DFT results

optB88-vdW predicts that the (110) surface of La5PtZn4 (P4/mmm) (10.5 Å film) (remark: doubtful: it includes the strain energy of another functional's geometry) has a surface energy σ of 0.92 J/m².
HSE06 gives neutral V$_\text{In}$ (site 4 of 5) in In$_{5}$GaP$_{3}$As$_{3}$ (Pmm2) (24-atom cell) a calculated largest energy gap near the Fermi level of 0.614 eV and a calculated HOMO-LUMO energy gap ΔE$_{HL}$ of 0.000 eV.
MS-B86bl gives Se substituting for O (site 1 of 3) in γ-Ti3O5 (C2/c) (1 in 20) (remark: doubtful: it includes the strain energy of another functional's geometry) an energy of substitution of 5.30 eV.
PBEsol gives Mn$_\text{Ti}$ in tistarite (titanium sesquioxide) (1 in 16) a density of states N(E) averaged over approximately E$_{F}$ ± 0.4 eV of 0.493 states/eV per atom, a spin polarization near the Fermi level of -0.82 %, a total spin magnetic moment of the cell of 4.156 Bohr magnetons and a largest on-site spin moment of 3.705 Bohr magnetons.
PBEsol gives the (11-20) surface of CoPt2Ni (R-3m) (12.0 Å film) a WF of 4.99 eV.
r2SCAN gives Sb substituting for Te in Cd5S3Te2 (Cm) (1 in 6) a cell parameter a of 7.510 Å, a length of lattice vector b of 21.89 Å, a lattice parameter c of 4.253 Å, an average of the 4 shortest interatomic distances from the doping site of 2.772 Å and an atomic volume change ΔΩ/Ω$_{0}$ of -0.333 %.
HSE06 gives Cd$_\text{Au}$ in intermetallic AuAg$_{2}$Sn (I$\bar{4}$m2) (1 in 8) a density of states N(E) averaged over approximately E$_{F}$ ± 0.4 eV of 0.255 states/eV per atom.
r2SCAN-L predicts that Pd$_\text{Ni}$ in nickel carbide (Ni$_{3}$C) (P6$_{3}$22) (1 in 18) has a density of states N(E) averaged over approximately E$_{F}$ ± 0.4 eV of 0.672 states/eV per atom.
MGGAC gives a neutral Ba interstitial in BaAu3Si (I4mm) (25-atom cell) a density of states N(E) averaged over approximately E$_{F}$ ± 0.4 eV of 0.349 states/eV per atom.
vdW-DF-C09 gives the (101) intermetallic Sr$_{2}$PdIn$_{2}$Sn$_{4}$ surface (I4/mmm) (5.7 Å film) (remark: doubtful: it includes the strain energy of another functional's geometry) a surface energy σ of 0.73 J/m².
HSE06 predicts that CaAuMgZnGa (C2) has a mean atomic volume of 21.1 Å^3/atom.
HSE06 gives the (110) intermetallic TiTa$_{4}$W$_{5}$ surface (P4/mmm) (6.8 Å film) a calculated E$_{g}$ of 0.00 eV.
PBEsol predicts that ordered Cd$_{0.2}$Hg$_{0.8}$Se (I$\bar{4}$) has a mean atomic volume of 28.9 Å^3/atom.
HSE06 gives Ca$_\text{Mg}$ in MgHfN$_{2}$ (magnesium hafnium nitride) (I4$_{1}$/amd) (25% Ca) a cell parameter a of 4.450 Å, a lattice parameter c of 9.274 Å, an average of the 6 shortest interatomic distances from the doping site of 2.356 Å and an atomic volume change ΔΩ/Ω$_{0}$ of 4.130 %.
r2SCAN predicts that the (110) surface of Nb4VC5 (C2/m) (11.8 Å film) has a density of states N(E) averaged over approximately E$_{F}$ ± 0.2 eV of 0.335 states/eV per atom.
LDA predicts that NaScAsPO7 (P1) (remark: doubtful: it includes the strain energy of another functional's geometry) has an E$_{form}$ of -2.52 eV/atom.
SOGGA gives Cd$_{9}$Al$_{2}$Zn$_{13}$O$_{24}$ (cadmium aluminum zinc oxide) (P31m) (middle pair) (remark: doubtful: it includes the strain energy of another functional's geometry) a pair interaction energy (negative = attractive) of 1.019 eV.
PBEsol gives zinc metagermanate (ZnGeO$_{3}$) (Pnma) a mean atomic volume of 9.4 Å^3/atom.
r2SCAN predicts that the (100) intermetallic Sc$_{4}$FeCo$_{3}$ surface (I4/mmm) (6.5 Å film) has a magnetic moment per atom of 0.40 μB per atom.
PBEsol predicts that Pb$_{2}$CdSnTe$_{4}$ (lead cadmium tin telluride) (P4mm) has a mean atomic volume of 31.3 Å^3/atom.
HSE06@PBE gives a free-standing 2D crystal of SnGeSSe (P2$_{1}$/m) (2 layers) an ionization energy of 5.01 eV.
HSE06 predicts that F substituting for C in HfRu3C (Pm-3m) (1 in 8) (remark: doubtful: it includes the strain energy of another functional's geometry) has an energy of substitution of 4.85 eV.
GAM gives intermetallic Pt$_{13}$Ag$_{3}$ (Amm2) a density of states N(E) averaged over approximately E$_{F}$ ± 0.4 eV of 1.248 states/eV per atom.
PBEsol gives wolframite-type GaTaO4 (P2/c) a bulk modulus B$_{0}$ of 212 GPa.